FeCoAl12 [#38] was studied in r²SCAN, where its rms displacement along one axis at 0 K (Fe) equals 0.039 Å, its rms displacement along one axis at 0 K (Co) equals 0.040 Å and its rms displacement along one axis at 0 K (Al) equals 0.055 Å. Within r²SCAN, Lu3Au3Sb4 [I-43d] is found to have a rms displacement along one axis at 0 K (Lu) of 0.037 Å, a rms displacement along one axis at 0 K (Au) of 0.035 Å and a rms displacement along one axis at 0 K (Sb) of 0.036 Å. NaTlNiF6 [P-31c] was studied in r2SCAN+U, where its rms displacement along one axis at 0 K (Na) equals 0.066 Å, its rms displacement along one axis at 0 K (Tl) equals 0.037 Å, its rms displacement along one axis at 0 K (Ni) equals 0.044 Å and its rms displacement along one axis at 0 K (F) equals 0.066 Å. MnVO4 [Imma] was studied in r2SCAN+U, where its rms displacement along one axis at 0 K (Mn) equals 0.039 Å, its rms displacement along one axis at 0 K (V) equals 0.037 Å and its rms displacement along one axis at 0 K (O) equals 0.055 Å. BaTm2O4 [#62] was studied in r²SCAN, where its rms displacement along one axis at 0 K (Ba) equals 0.034 Å, its rms displacement along one axis at 0 K (Tm) equals 0.029 Å and its rms displacement along one axis at 0 K (O) equals 0.056 Å. Within r2SCAN+U, helvite (Be3Mn4Si3O12S) is found to have a rms displacement along one axis at 0 K (Be) of 0.058 Å, a rms displacement along one axis at 0 K (Mn) of 0.045 Å, a rms displacement along one axis at 0 K (Si) of 0.041 Å, a rms displacement along one axis at 0 K (O) of 0.055 Å and a rms displacement along one axis at 0 K (S) of 0.051 Å. CsPrS2 [#166] was studied in r2SCAN+rVV10, where its rms displacement along one axis at 0 K (Cs) equals 0.047 Å, its rms displacement along one axis at 0 K (Pr) equals 0.037 Å and its rms displacement along one axis at 0 K (S) equals 0.054 Å. Within r²SCAN, Ni7PtSi8 [#2] is found to have a rms displacement along one axis at 0 K (Ni) of 0.040 Å, a rms displacement along one axis at 0 K (Pt) of 0.028 Å and a rms displacement along one axis at 0 K (Si) of 0.047 Å. TbCuS2 [#14] was studied in r²SCAN, where its rms displacement along one axis at 0 K (Tb) equals 0.034 Å, its rms displacement along one axis at 0 K (Cu) equals 0.052 Å and its rms displacement along one axis at 0 K (S) equals 0.049 Å. Within r²SCAN, Cu2InF6 [Pnnm] is found to have a rms displacement along one axis at 0 K (Cu) of 0.049 Å, a rms displacement along one axis at 0 K (In) of 0.040 Å and a rms displacement along one axis at 0 K (F) of 0.069 Å. Cr2ZrS4 [C2/m] was studied in r²SCAN, where its rms displacement along one axis at 0 K (Cr) equals 0.043 Å, its rms displacement along one axis at 0 K (Zr) equals 0.038 Å and its rms displacement along one axis at 0 K (S) equals 0.049 Å. Within r²SCAN, BaBr2·2H2O [C2/c] is found to have a rms displacement along one axis at 0 K (Ba) of 0.044 Å, a rms displacement along one axis at 0 K (O) of 0.075 Å, a rms displacement along one axis at 0 K (H) of 0.152 Å and a rms displacement along one axis at 0 K (Br) of 0.054 Å.